Simulation summary

Crystal	Case	Method	Remark	Average S-Ir ICOHP for added S at an fcc hollow site bonded to 3 Ir [eV]	Average order of the S–Ir bonds as given by ICOBI for added sulfur occupying an fcc hollow and attached to 3 Ir
initially bare Ir(111), after adsorbing 3.9 S per nm²	0.76 nm² cell	r²SCAN+rVV10	from a provisional projection	-3.40	0.55